Calculated properties

compound & symmetry & case & functional & remark & result \\
\hline
β-Si$_{3}$N$_{4}$(0001) surface with 6.0 NH$_{2}$ and 6.0 NH groups per nm² & - & Zr atom (in a molecule with no bond to the surface; bonded to 4 N) of intact adsorbed Zr(NEtMe)4, adsorbate coverage of 0.67 per nm² & r2SCAN ΔSCF on r2SCAN+rVV10 geometries & its lab check passed, but had no case like this; its calibration, in a metal, may not carry over; less sure for a transition metal in a compound & core-level Zr 3d5/2 binding energy (from the vacuum level of the adsorbate-free surface, calibrated to one measured line) 184.61 eV \\
amorphous indium-gallium oxide (1:5 In:Ga) & - & O atom (bonded to 3 Ga; 3.06 Å from the defect) (the lower in shift of 2 such) at an O vacancy (charge 0; the missing O was bonded to 1 In and 2 Ga; nearest metals In at 1.8 Å, Ga at 1.8 Å, Ga at 3.0 Å, Ga at 3.1 Å and Ga at 3.5 Å) & r2SCAN & not checked against measurements; a learned potential made the glass; with the core hole its sign may differ & initial-state O 1s binding-energy shift (relative to its element's mean in the defect-free film) 0.15 eV; initial-state O 1s binding-energy shift (relative to the same atom without the defect) -0.04 eV \\
the reaction Pt(CH3)3(Cp)* → Pt(cyclo[CCHCHCHCH])(CH3)3* + H* on Si-terminated PtSi(011) (axes b < a < c) precovered with 17.7 Pt per nm² & - & 1.58 nm² cell & rev-vdW-DF2 & this method missed its lab check on clean surfaces' barriers; an adsorbed state may be short-lived; the surface itself rearranges & activation barrier from the adsorbed reactant 0.96 eV \\
substrate-free HfO$_{2}$ film 6 cation layers thick, cut parallel to the (010) plane of the non-polar Pbcn crystal & - & indexing cell 4.9 Å × 5.7 Å × 5.2 Å, H$_{2}$O uptake of 2 per 25 Å² per side & HSE06 on r2SCAN+rVV10 geometries & this method missed its lab check; it may have no barrier to the lower form; sensitive to the arrangement of H; only metastable; the k-mesh can miss a band edge & ionisation energy (from the bulk band edge, face with the higher vacuum level) 7.51 eV; ionisation energy (from the bulk band edge, face with the lower vacuum level) 7.48 eV \\
NH$_{3}$ adsorbate on Rh(111) with an existing adlayer of 1.9 C5H4Me per nm² & - & supercell area of 1.57 nm² & RPBE//rev-vdW-DF2 & the same calculation in rev-vdW-DF2 missed its lab check on clean surfaces; the clean surface's cell may differ in width & change in adsorption energy from the clean surface (positive if weaker) 0.39 eV \\
AlH$_{3}$(N(CH$_{3}$)$_{3}$) surface species on Pt(111) & - & - & rev-vdW-DF2 & this method missed its lab check on binding energies & harmonic free energy of adsorption at 10 Pa (200 °C) 0.61 eV; harmonic free energy of adsorption at 10 Pa (300 °C) 0.84 eV; harmonic free energy of adsorption at 10 Pa (400 °C) 1.07 eV \\
an extra Ti atom in amorphous WSi2 & - & relaxed from the largest voids, mean over sites & r2SCAN & this method missed its lab check; a learned potential made the glass; single hops understate the barrier to diffusion & solution energy at the easiest hop's saddle (against bulk Ti) 0.12 eV \\
Si2N2O & Cmc21 & Mn on Si's site, charge -1, spin 2, about C1 symmetry, nucleus: Si with 1 O at 1.64 Å and 3 N at 1.68 to 1.74 Å, 3.0 Å from the atom with the most spin & HSE06 & the isotropic part lacks core polarization & principal ²⁹Si hyperfine value (smallest in size) -3.06 MHz; principal ²⁹Si hyperfine value (middle in size) -3.31 MHz; principal ²⁹Si hyperfine value (largest in size) -4.99 MHz \\
amorphous indium-zinc oxide (1:5 In:Zn) & - & O atom (bonded to 2 In and 2 Zn; 3.12 Å from the defect) at an O vacancy (charge 0; the missing O was bonded to 1 In and 3 Zn; nearest metals In at 2.1 Å, Zn at 2.2 Å, Zn at 2.5 Å, Zn at 2.7 Å and Zn at 3.1 Å) & LAK on r2SCAN geometries & such values missed their lab check; a learned potential made the glass; it may ionize in a larger cell & quadrupole coupling C_Q of ¹⁷O 2.65 MHz \\
OH-terminated α-cristobalite SiO$_{2}$(101) with 4.9 single Si-OH groups per nm² & - & band of the S-H stretch of SH bonded to Hf (one mode per cell) at the reacting site after the step O-HfI3* + H2S → O-HfI2(SH)* + HI (earlier: HfI4 binds at O-H and loses I as HI), 1.6 nm² surface cell & PBEsol & not checked against measurements; the product may have lower forms; rough, from few k-points & infrared intensity (per cell, summed over both in-plane directions) 0.0 km/mol \\
Ga_Si in ZrSi$_{2}$(021) (Si termination, depth 5.3 Å) & - & unit-cell axes c < a < b & RPBE on rescaled rev-vdW-DF2 geometries & the same calculation in rev-vdW-DF2 missed its lab check on pure metals & substitution energy (Ga taken from gaseous GaH3 minus 3/2 H2, Si returned to solid Si) -0.90 eV \\
gas-phase dissociation Te(OH)(OtBu) → Te(OtBu) + OH & - & - & B2GP-PLYP-D3(BJ)//ωB97X-D3(BJ) & not checked against measurements & bond dissociation energy at 0 K 2.82 eV \\
surface reaction CH$_{2}$CCH_ads → CHCCH_ads + H_ads on RuAl(110), Al/Ru termination & - & - & rev-vdW-DF2 & - & C-H distance in the transition state (breaking bond) 1.58 Å; magnitude of the transition state's imaginary frequency (rigid slab) 846 cm-1; net Bader charge on the adsorbate in the transition state -1.28 e; zero-point correction to the forward barrier -0.16 eV \\
gas-phase formation of Sc(CH$_{3}$S)Br$_{2}$ and HBr from ScBr$_{3}$ and CH$_{3}$SH by protonolysis & - & - & collision-limit rate theory on PW6B95-D3(BJ)//ωB97X-D3(BJ) & the same calculation in ωB97M-V missed its lab check on rates; no saddle was found, and the real rate may be far lower & log10 of an upper bound on the rate constant in cm³ molecule⁻¹ s⁻¹ (100 °C, high-pressure limit) -20.1; log10 of an upper bound on the rate constant in cm³ molecule⁻¹ s⁻¹ (200 °C, high-pressure limit) -17.9; log10 of an upper bound on the rate constant in cm³ molecule⁻¹ s⁻¹ (300 °C, high-pressure limit) -16.5; log10 of an upper bound on the rate constant in cm³ molecule⁻¹ s⁻¹ (400 °C, high-pressure limit) -15.5 \\
the aqueous cleavage of the Ge-N bond of GeF3-NHGe(OH)3 (a cluster model of the oxidised surface of a nitride of Ge) by OH⁻ & - & 3 further explicit waters, etchant at 1 mol/L, associative path & r2SCAN-D4/SMD//B3LYP-D4 & this method missed its lab check; in ωB97M-V/SMD it lies below a neighboring minimum, so is no barrier from that side & Gibbs energy of the second transition state relative to the separated reactants (2 H transfers, 25 °C) -62.3 kJ/mol; Gibbs energy of the third transition state relative to the separated reactants (Ge-O forms, 25 °C) -87.5 kJ/mol \\
2H-MoTe$_{2}$ (P63/mmc) with 6.25% of the Te atoms replaced by N (1.6×10²¹ cm⁻³) & - & neutral dopants periodically arranged in the layered bulk, cell fixed to the undoped r2SCAN+rVV10 one, spin-orbit interaction omitted & HSE06 on r2SCAN+rVV10 geometries & not checked against measurements & band velocity relative to the undoped band's (corrected for the array's band folding, valence band, at the level that one hole per dopant would reach) 0.91; spectral weight kept by the unfolded band (valence band, at the level that one hole per dopant would reach) 58 %; share of the band on N (valence band, at the level that one hole per dopant would reach) 0.4 %; share of the band on the replaced atom before doping (valence band, at the level that one hole per dopant would reach) 1.2 % \\
the gas-phase protolysis Hf(CH3O)3I + HI → Hf(CH3O)2I2 + CH3OH & - & - & transition-state theory with Eckart tunneling on PBE0-D3(BJ)//ωB97X-D3(BJ) & the same calculation in ωB97M-V missed its lab check on rates & log10 of the rate constant in cm³ molecule⁻¹ s⁻¹ (100 °C, high-pressure limit) -13.4; log10 of the rate constant in cm³ molecule⁻¹ s⁻¹ (200 °C, high-pressure limit) -13.5; log10 of the rate constant in cm³ molecule⁻¹ s⁻¹ (300 °C, high-pressure limit) -13.5; log10 of the rate constant in cm³ molecule⁻¹ s⁻¹ (400 °C, high-pressure limit) -13.5 \\
vacuum-separated Hf$_{0.5}$Zr$_{0.5}$O$_{2}$ (001) slab containing 6 cation planes and constructed from the non-centrosymmetric orthorhombic structure (space group Pca2_1) & - & polar axis c, Hf and Zr in alternate planes, 1×2 cell, with 2 × (OH⁻ added on the positive face and H⁺ added on the negative face), doped with 1 Ce for Hf per 53 Å² cell, dopants in the outermost cation layer at the polarization's positive face & PBEsol on r2SCAN+rVV10 geometries & the same calculation in r2SCAN+rVV10 missed its lab check & segregation energy from the film's middle (negative if favorable) -0.684 eV per Ce \\
amorphous gallium-zinc oxide (5:1 Ga:Zn) & - & O atom (neighbours Ga at 1.80 Å (which has 3 O), Ga at 1.91 Å (5 O), Ga at 1.95 Å (5 O); 3.27 Å from the defect) at an O vacancy holding one H (charge 0; as H on metal; the missing O was bonded to 2 Ga and 1 Zn; nearest metals Ga at 1.6 Å, Ga at 1.9 Å, Zn at 2.3 Å, Ga at 3.0 Å and Ga at 3.3 Å) & LAK on r2SCAN geometries & a learned potential made the glass; this form is never the stable one in HSE06 & net s spin on the atom (in its PAW sphere) 0.005 electrons; net p spin on the atom (in its PAW sphere) 0.051 electrons \\
all-amorphous SiO$_{2}$-on-InGaZnO$_{4}$ stack & - & In atom (bonded to 5 O at 1.97 to 2.34 Å; 3.1 Å from the defect's centre; 0.4 Å into the amorphous SiO2 from the interface) at an O vacancy with added H and F (charge +2; 0.3 Å into the amorphous InGaZnO4 from the interface) in a stack & r2SCAN ΔSCF on HSE06 geometries & atoms' shifts narrowly missed their lab check; one small model of the interface; includes a wider rearrangement of the stack & core-level In 3d binding-energy shift (relative to the same atom without the defect) 0.81 eV \\
wurtzite aluminium nitride & - & substitutional lithium on the aluminum site next to substitutional sulfur on the nitrogen site, charge +1, spin 1, about Cs symmetry, nucleus: N with 4 Al at 1.87 to 1.90 Å, 2.91 Å from the atom with the most spin, mean of 2 alike & PBEsol on HSE06 geometries & - & isotropic ¹⁴N hyperfine coupling a 0.49 MHz; axial ¹⁴N hyperfine coupling b (A∥ = a + 2b) 0.99 MHz; quadrupole coupling eQVzz/h of ¹⁴N -0.01 MHz; net spin on the atom (in its Voronoi cell) 0.036 electrons \\
monoclinic ZrO2 & P21/c & Cl on O's site next to Ga on Zr's site, charge -1, spin 1/2, on the O site with 3 Zr at a mean 2.09 Å, about C1 symmetry, nucleus: Cl with 1 Ga at 2.34 Å and 2 Zr at 2.51 to 2.54 Å, part of the defect, 2.51 Å from the atom with the most spin & DD-PBE0 on HSE06 geometries & this charge is never the stable one & quadrupole coupling eQVzz/h of ³⁵Cl -17.0 MHz; net spin on the atom (in its Voronoi cell) 0.010 electrons \\
heavily doped ZnTe (F-43m) with 1.56% substitution of Zn by Li ([Li] = 2.8×10²⁰ cm⁻³) & - & regular array of uncharged dopant atoms, r2SCAN+rVV10-optimized cell of the undoped host, spin-orbit effects omitted & r2SCAN & the same calculation in HSE06 missed its lab check & rise of the absorption edge 0.201 eV; optical effective mass of the holes 0.524 m_e; unscreened plasma energy 0.855 eV \\
α-gallium mononitride & - & substitutional scandium on the gallium site next to a nitrogen interstitial, charge +2, spin 1/2, about Cs symmetry, nucleus: Ga with 4 N at 1.91 to 2.01 Å, 4.54 Å from the atom with the most spin, mean of 2 alike & HSE06 & the isotropic part lacks core polarization & principal ⁶⁹Ga hyperfine value (smallest in size) 5.76 MHz; principal ⁶⁹Ga hyperfine value (middle in size) 5.95 MHz; principal ⁶⁹Ga hyperfine value (largest in size) 9.31 MHz \\